Calculated properties

Calculations on the etch step (*Si)2(*SiH)Si(OH) + HF(g) → (*Si)(*SiH)SiF(OH) + *SiH (HF breaking the Si-Si back bond) on OH,H-co-terminated Si(100)-(2×1), one OH and one H per dimer, with same-side placement of every OH in the row (surface area of 1.18 nm² per cell) with r2SCAN+rVV10 yield a d(Si–F) of the new bond in the product of 1.61 angstrom and a d(Si–H) of the new bond in the product of 1.49 angstrom.